| formula | space group | system | theory | result |
|---|---|---|---|---|
| OsNiLa2O6(11-20) surface | R-3, rhombohedral | - | r2SCAN meta-GGA | specific surface energy 1.22 J/m^2 |
| SnPtLu | P-62m, hexagonal | - | r2SCAN meta-GGA | formation energy from the elements -1.13 eV atom⁻¹ |
| CrSeBr (chromium selenide bromide) | Pmmn, orthorhombic | - | r2SCAN+rVV10 | formation energy from the elements -0.94 eV atom⁻¹ |
| SnBaSb2 | Pnma, orthorhombic | - | r2SCAN+rVV10 | magnetization M 0.00 μB/atom |
| Bi2Rh3La2 | I213, cubic | - | r2SCAN+rVV10 | formation energy from the elements -0.77 eV atom⁻¹ |
| BiGa2Sb | I-42d, tetragonal | - | r2SCAN+rVV10 | energy width of the hyperbolic regime 0.00 eV; chroma 5; lightness L* 70; CIELAB red–green component 5; CIELAB yellow-blue coordinate b* 1; flat-surface absorptance averaged over the solar spectrum 55 % |
| Ga3RhY4 | Pmm2, orthorhombic | - | r2SCAN meta-GGA | bulk modulus 75 GPa |
| MgGeP2 (magnesium germanium phosphide) | I-42d, tetragonal | temperature: 300 | HSE06 hybrid DFT | lattice thermal conductivity (LTC) along the highest-LTC direction, HSE06-BTE, 300 K 26.34 W m⁻¹ K⁻¹; mean phonon thermal conductivity κph at 300 K for isotopically pure material (Boltzmann transport, HSE06) 25.58 W m⁻¹ K⁻¹; proportion of heat-carrying phonon scattering due to 4-phonon interactions at 300 K (Peierls-Boltzmann equation, HSE06 hybrid functional) 6.3 %; phonon mean free path at 50% cumulative lattice thermal conductivity at 300 K (BTE, HSE06) 209.1 nm; κph(300 K) along a from HSE06 Boltzmann transport calculations 23.18 W m⁻¹ K⁻¹; HSE06 phonon thermal conductivity in the b direction at 300 K from Boltzmann transport theory 23.18 W m⁻¹ K⁻¹ |